We ran PBE on Cu3Au-type Pt3V (using the VZn3 cell parameters) and found that its calculated E_gap is 0.00 eV.
When monoclinic ordered GeS0.125Se0.875 [Pm] is calculated with HSE06, the calculated direct band gap is 1.247 eV.
We ran PBE on cubic TiZrSr2O6 [Fm-3m] (-3% [001] uniaxial strain) and found that its volume is 13.1 Å3/atom.
When tetragonal VHfO4 [P-4m2] is calculated with PBEsol, the volume is 9.9 Å3/atom.